Computed values

We ran PBEsol on r²SCAN+rVV10 geometries on an unsupported 6-cation-layer slab model of the rutile (P42/mnm) SnO2 (110) surface (2×1 cell, bare, doped with 1 Ti for Sn per 43 Å² cell, dopants in the middle layers) (remark: not checked against measurements) and found that its solution energy (taking up rutile TiO2 and giving off rutile SnO2) is 0.324 eV per Ti and its magnitude of the change in the vacuum-level step ΔE_vac due to doping is 0.11 eV.

When a vacuum-separated Hf0.5Zr0.5O2 (111) slab containing 6 cation layers and constructed from the monoclinic structure (space group P21/c) (Hf and Zr in alternate planes, bare, doped with 1 Ti for Hf per 49 Å² cell, dopants in the outermost cation layer) is calculated with PBEsol on r²SCAN+rVV10 geometries (remark: not checked against measurements), the ΔE_sol (host + rutile TiO2 → doped host + monoclinic HfO2) is -0.126 eV per Ti and the Δ(E_vac,near − E_vac,far) on doping (faces near to and far from the dopants) is 0.23 eV.